Simulation summary

We ran HSE06-D3(BJ)//r2SCAN+rVV10 with a CCSD(T) cluster correction on the etch step (*O)2Si(CH3)2 + H2O(g) → (*O)Si(CH3)2(OH) + *OH (H2O breaking the Si-O back bond) on amorphous SiO₂ slab with 4.1 Si-bound CH₃ groups per nm² of surface (at the Si that starts bonded to O at 1.64, O at 1.65, C at 1.84 and C at 1.85 Å, whose 1.64 Å bond breaks, 1.45 nm² cell) (remark: not checked against measurements; may include the release of crowding strain; one patch of a glass that a learned potential made; one site of one small amorphous model) and found that its E(product) − E(separated reactants) is -0.27 eV.
We ran optB88-vdW//rev-vdW-DF2 on CCHCHCHC(a) → CCHCHCC(a) + H(a) on IrAl(110)-Al/Ir (remark: not checked against measurements) and found that its reaction energy with each species adsorbed separately is 0.66 eV.
When the reaction O-H* + Hf(NEtMe)4 → O-Hf(NEtMe)3* + HNEtMe (Hf(NEtMe)4 = tetrakis(ethylmethylamido)hafnium) at a full inhibitor layer of acetylacetone (enol) (bound by Hacac + OH* → C5H7O2* + H2O; 3.3 per nm²) on a-HfO₂ with a surface OH coverage of 6.7 per nm² (1.19 nm² cell) is calculated with optB88-vdW//r2SCAN+rVV10 (remark: not checked against measurements; a surface atom is drawn up, over an unknown barrier; one patch of a glass that a learned potential made), the reaction energy to the adsorbed products, relative to the separated reactants is 0.08 eV and the energy of the separated products relative to the separated reactants is 0.41 eV.
When Ir(CF₃C(O)CC(CF₃)O)(CO)₂* → Ir(CO)₂* + CF₃C(O)CC(CF₃)O* on Ir(211) is calculated with RPBE//rev-vdW-DF2 (remark: this method puts whole depositions too far uphill), the reaction energy with each species adsorbed separately is -1.42 eV.
We ran r2SCAN+rVV10//rev-vdW-DF2 on Rh(CH₂CHCH)(CO)₂(ads) → Rh(CO)₂(ads) + CH₂CHCH(ads) on O-covered Rh(111), initial O coverage 9.9 atoms nm⁻² (1.01 nm² cell) (remark: this method puts whole depositions too far uphill; the layer rearranges into a higher form than its reference, and a lower one may exist; the search may have missed a lower arrangement of the layer; the slab's lower magnetic state isn't used) and found that its reaction energy with each species adsorbed separately is -0.07 eV.
We ran optB88-vdW//r2SCAN+rVV10 on the reaction Ru(tmm)(CO)3 → Ru(CO)3* + tmm* (Ru(tmm)(CO)3 = tricarbonyl(trimethylenemethane)ruthenium) on clean (001) surface of C54-type TiSi₂ (1.57 nm² cell) (remark: not checked against measurements; the slab has a lower form) and found that its reaction energy to the adsorbed products, relative to the separated reactants is -3.89 eV.
We ran rev-vdW-DF2 on dissociation of adsorbed cyclo[C(C(C)(CH₃))CHCHC(CH₃)CHCH] into cyclo[C(C(C)(CH₃))CHCHC(CH₂)CHCH]* and H* on Ru(0001) (remark: not checked against measurements) and found that its reaction energy with each species adsorbed separately is -0.31 eV.
We ran optB88-vdW//r2SCAN+rVV10 on the reaction AlMe3 → AlMe2* + Me* (AlMe3 = trimethylaluminium) at a full inhibitor layer of bis(dimethylamino)dimethylsilane (bound by SiMe2(NMe2)2 → SiC4H12N* + C2H6N*; 1.3 per nm²) on W(110) (clean surface) (1.48 nm² cell) (remark: not checked against measurements) and found that its reaction energy to the adsorbed products, relative to the separated reactants is -0.37 eV.